amorphous phase of InGaZnO4 (270 K/ps quench), O atom (neighbours Ga at 1.77 Å (which has 4 O), Ga at 1.79 Å (4 O); 2.89 Å from the defect) at an O vacancy holding one H (charge -1; as H on metal; the missing O was bonded to 2 In and 2 Ga; nearest metals Ga at 1.8 Å, Ga at 2.3 Å, In at 2.5 Å, Zn at 3.4 Å and In at 3.5 Å) by LAK on r²SCAN geometries (remark: such values missed their lab check; a learned potential made the glass; the structure isn't a minimum in HSE06; it may ionize in a larger cell; metals trap two of the electrons, and in HSE06 such forms are almost never as stable as charge +1; includes a lasting rearrangement of the glass) => ¹⁷O quadrupole coupling constant (C_Q) -5.64 MHz, quadrupole asymmetry parameter η 0.33